[r2SCAN] Cu₂O (dopant: N, doping density: 10^15/cm³, growth: 700 °C at anion share 1) (remark: in holes, at the solubility limit): doping limit in cm⁻³ (log10) = 19.39
[r2SCAN] SnS, doped with 10^19.85 cm⁻³ Na, grown at 450 °C with anion share 0.5 (remark: in holes, at the solubility limit): doping limit in cm⁻³ (log10) = 20.37
[r2SCAN] GaP–GaAs alloy (38% GaAs) doped with Be to 10^19.3 cm⁻³, grown at 1000 °C, anion share 0.5 and a hydrogen partial pressure of 10^−1 bar, with a post-growth anneal at 550 °C (remark: in holes, at the solubility limit): doping limit in cm⁻³ (log10) = 20.51
[HSE06 defect energies with mass action] WS₂ (dopant: Nb, doping density: 10^20.6/cm³, growth: 1100 °C at anion share 0.8) (remark: in holes, at the solubility limit): doping limit in cm⁻³ (log10) = 20.66